DFT results

- AlN, H$_{i}$-H$_{i}$ pair, charge -1, spin 1/2, about C3v symmetry, nucleus: Al with 4 N at 1.87 to 1.90 Å and 1 H at 2.00 Å, 2.0 Å from the atom with the most spin, mean of 3 alike: DD-PBE0 on HSE06 geometries (remark: this charge is never the stable one) quadrupole coupling eQVzz/h of ²⁷Al -1.11 MHz, net spin on the atom (in its Voronoi cell) 0.002 electrons
- alpha-Al$_{2}$O$_{3}$, point defect Cu$_{i}$, charge +2, spin 1/2, about Ci symmetry, nucleus: Al with 6 O at 1.82 to 2.08 Å, 2.84 Å from the atom with the most spin, mean of 2 alike: DFT-HSE06 quadrupole coupling eQVzz/h of ²⁷Al -2.81 MHz, field-gradient asymmetry η 0.44, net spin on the atom (in its Voronoi cell) 0.000 electrons
- quartz (O$_{2}$Si) (P3$_{2}$21), point defect Al$_{Si}$, charge 0, spin 1/2, about C1 symmetry, nucleus: Al with 4 O at 1.69 to 1.83 Å, part of the defect, 1.83 Å from the atom with the most spin: DD-PBE0 on HSE06 geometries (remark: HSE06, which gave the structure, may spread the hole too far) quadrupole coupling eQVzz/h of ²⁷Al 15.9 MHz, net spin on the atom (in its Voronoi cell) -0.009 electrons
- ferroelectric orthorhombic HfO$_{2}$, point defect Al$_{Hf}$, charge +1, spin 1, about C1 symmetry, nucleus: Al with 6 O at 1.92 to 2.02 Å, part of the defect, 1.96 Å from the atom with the most spin: r2SCAN on HSE06 geometries (remark: a lower, rearranged state exists; the electron may be partly the host's own) quadrupole coupling eQVzz/h of ²⁷Al 5.91 MHz, net spin on the atom (in its Voronoi cell) -0.015 electrons